Computed values

transition-state theory on r2SCAN+rVV10 run on amorphous HfO2 with 6.7 OH per 100 Å² of surface, reaction O-H* + HfCp(OMe)3 → O-Hf(OMe)3* + CpH (HfCp(OMe)3 = (cyclopentadienyl)trimethoxohafnium) at a full inhibitor layer of (dimethylamino)trimethylsilane (bound by SiMe3(NMe2) + H* → SiC3H9* + C2H7N; 2.5 per nm²), 1.19 nm² supercell, gas pressure 10 Pa (remark: not checked against measurements; one patch of a glass that a learned potential made; with estimated vibrations) finished: log10(r_net / s⁻¹) per site at 150 °C, competing reactions neglected = -20.5, log10(r_net / s⁻¹) per site at 250 °C, competing reactions neglected = -18.0, log10(r_net / s⁻¹) per site at 350 °C, competing reactions neglected = -16.2